Simulation summary

The reaction SiCl2(g) + H* → SiHCl2* (insertion in a surface bond) at a surface Si atom on H-covered Si(111) (1.15 nm² cell) was studied in transition-state theory on ωB97M-V//r2SCAN+rVV10 with a CCSD(T) cluster correction (remark: not checked against measurements), where its log₁₀ of the rate of crossing the barrier from the gas, per free site, in s⁻¹, at p = 1 Torr and T = 400 °C equals -1.0, its log₁₀ of the rate of crossing the barrier from the gas, per free site, in s⁻¹, at p = 1 Torr and T = 600 °C equals -0.3, its log₁₀ of the rate of crossing the barrier from the gas, per free site, in s⁻¹, at p = 1 Torr and T = 800 °C equals 0.1, its log₁₀ of the rate of crossing the barrier from the gas, per free site, in s⁻¹, at p = 1 Torr and T = 1000 °C equals 0.4, its log10 of the rate constant in s⁻¹ from the adsorbed state at 400 °C equals 8.2 and its log10 of the rate constant in s⁻¹ from the adsorbed state at 600 °C equals 9.0.
Within transition-state theory on rev-vdW-DF2//r2SCAN+rVV10, the reaction O-Hf(C5H5)(NMe2)2* + H2O → O-Hf(NMe2)2(OH)* + CpH (co-reactant's ligand exchange; following O-H* + HfCp(NMe2)3 → O-Hf(C5H5)(NMe2)2* + HNMe2; the grafted Hf is bonded to one O of the surface) on hydroxylated α-cristobalite SiO2(101) with 4.9 single silanols per nm² (1.63 nm² surface cell) (remark: r2SCAN+rVV10 missed its lab check on barriers; a higher saddle may lie on the way) is found to have a log₁₀ of the rate of crossing the barrier from the gas, per free site, in s⁻¹, at p = 1 Torr and T = 100 °C of -0.5, a log₁₀ of the rate of crossing the barrier from the gas, per free site, in s⁻¹, at p = 1 Torr and T = 200 °C of 0.1, a log₁₀ of the rate of crossing the barrier from the gas, per free site, in s⁻¹, at p = 1 Torr and T = 300 °C of 0.5, a log₁₀ of the rate of crossing the barrier from the gas, per free site, in s⁻¹, at p = 1 Torr and T = 400 °C of 0.8, a log10 of the rate constant in s⁻¹ from the adsorbed state at 100 °C of 1.6 and a log10 of the rate constant in s⁻¹ from the adsorbed state at 200 °C of 4.1.
Within transition-state theory on RPBE//r2SCAN+rVV10, the etch step (*Si)2(*SiH)Ge(OH) + H2O(g) → (*Si)2Ge(OH)2 + *SiH2 (H2O breaking the Ge-Si dimer bond) on (100) surface of Si0.5Ge0.5 in the 2×1 reconstruction with one H at each end of every dimer (Ge center, neighbors before reaction O (1.81 Å), Si (2.40 Å), Si (2.42 Å) and Si (2.46 Å), scission of the 2.46 Å bond, 1.22 nm² cell) (remark: r2SCAN+rVV10 missed its lab check on barriers; one random arrangement of the alloy) is found to have a base-10 logarithm of the reaction rate in s⁻¹ per unoccupied site, starting from the gaseous reactant at 1 Torr and 25 °C of -22.3, a base-10 logarithm of the reaction rate in s⁻¹ per unoccupied site, starting from the gaseous reactant at 1 Torr and 250 °C of -11.8 and a base-10 logarithm of the reaction rate in s⁻¹ per unoccupied site, starting from the gaseous reactant at 1 Torr and 600 °C of -6.0.
Within transition-state theory on RPBE//r2SCAN+rVV10, the etch step (*Ge)2(*GeH)GeH + CF2(g) → (*Ge)2GeH-CF2-*GeH (CF2 inserting into the Ge-Ge dimer bond) on Ge(100)-(2×1), with one H on each dimer atom (1.28 nm² cell) (remark: r2SCAN+rVV10 missed its lab check on barriers) is found to have a base-10 logarithm of the reaction rate in s⁻¹ per unoccupied site, starting from the gaseous reactant at 1 Torr and 25 °C of -13.9, a base-10 logarithm of the reaction rate in s⁻¹ per unoccupied site, starting from the gaseous reactant at 1 Torr and 250 °C of -7.3 and a base-10 logarithm of the reaction rate in s⁻¹ per unoccupied site, starting from the gaseous reactant at 1 Torr and 600 °C of -3.7.
Within transition-state theory on RPBE//r2SCAN+rVV10, the reaction H2(g) + Cl* → H* + HCl(g) (exchange with a surface group; the two bonds swap partners) at a surface Si atom on otherwise H-covered 4H-SiC(0001) (a neighbouring Si bears H, 0.98 nm² cell) (remark: not checked against measurements) is found to have a log₁₀ of the rate of crossing the barrier from the gas, per free site, in s⁻¹, at p = 1 Torr and T = 1100 °C of -5.5, a log₁₀ of the rate of crossing the barrier from the gas, per free site, in s⁻¹, at p = 1 Torr and T = 1350 °C of -3.9 and a log₁₀ of the rate of crossing the barrier from the gas, per free site, in s⁻¹, at p = 1 Torr and T = 1600 °C of -2.8.
The etch step (*N)2(*NH)SiF + HF(g) → (*N)2SiF2···*NH2 (HF adding across the Si-N back bond (to *NH); biaxially strained by +4%) on NH2/NH-terminated β-Si3N4(0001) (6.0 NH2/nm², 6.0 NH/nm²) (1.62 nm² surface cell) was studied in transition-state theory on rev-vdW-DF2//r2SCAN+rVV10 (remark: r2SCAN+rVV10 missed its lab check on barriers; a higher saddle may lie on the way), where its base-10 logarithm of the reaction rate in s⁻¹ per unoccupied site, starting from the gaseous reactant at 1 Torr and 250 °C equals -2.8, its base-10 logarithm of the reaction rate in s⁻¹ per unoccupied site, starting from the gaseous reactant at 1 Torr and 600 °C equals -0.7, its log10 of the rate constant in s⁻¹ for reaction from the adsorbed state at 25 °C equals -7.3, its log10 of the rate constant in s⁻¹ for reaction from the adsorbed state at 250 °C equals 1.2 and its log10 of the rate constant in s⁻¹ for reaction from the adsorbed state at 600 °C equals 5.7.